We ran HSE06 on CrGeSbO6 (No. 113) and found that its calculated least direct gap is 2.26 eV, its density is 6.12 g/cm³ and its energy above competing phases is 74 meV/atom.
We ran r2SCAN on the IrO2 (111) surface (No. 205) (slab: large) and found that its adsorption energy of O by r2SCAN is 1.79 eV.
When tetragonal TlInTe2 (No. 140) is calculated with HSE06, the calculated least direct gap is 1.08 eV.
We ran r²SCAN+rVV10 on Sc4GaS6 (Cmcm) and found that its formation energy is -1.89 eV per atom.
When the Ho2In (11-20) surface (No. 194) is calculated with r2SCAN, the work function is 3.43 eV.
We ran r²SCAN+U on MnTaO4 (No. 2) and found that its formation energy is -2.71 eV per atom.
When a neutral V_Cd center in AgCd2GaS4 (No. 31) is calculated with r²SCAN+rVV10, the change of the net moment by a vacancy is 0.00 μB.
When the BeCdSi2P4 (100) surface (No. 82) is calculated with band alignment in G0W0 (on r²SCAN's bands), the ionisation energy by G0W0 at the most stable face is 6.27 eV and the electron affinity by G0W0 is 4.03 eV.
When In12NbSb3O28 (No. 12) is calculated with HSE06, the calculated band gap is 2.51 eV.
We ran r²SCAN+rVV10 on Na3SI (Pnma) and found that its bulk modulus is 23 GPa.
When AsSe2 (No. 12) is calculated with r²SCAN+D4, the net magnetic moment is 0.00 μB per atom.
When FeCr8Mo7F48 (No. 148) is calculated with r2SCAN (remark: the magnetic order is undecided), the net magnetic moment is 0.03 μB per atom.
When the Zr3FeN (011) surface (No. 63) is calculated with r2SCAN, the surface energy is 1.90 J/m².
We ran r²SCAN+rVV10 on CdIn2F4 (No. 139) and found that its volume is 18.3 Å³ per atom.
When BaCuTeF (P4/nmm) is calculated with r²SCAN+rVV10, the elongation of the equilibrium shape is 1, the flatness of the equilibrium shape is 1.06, the share of the equilibrium shape on its main form of face is 54 %, the mean surface energy of the equilibrium shape is 0.54 J/m², the formation energy of a 5 nm particle is -2.064 eV per atom and the sphericity of the equilibrium shape is 0.93.
We ran r2SCAN on Ca2ScPt7As3 (No. 119) and found that its formation energy is -1.00 eV per atom.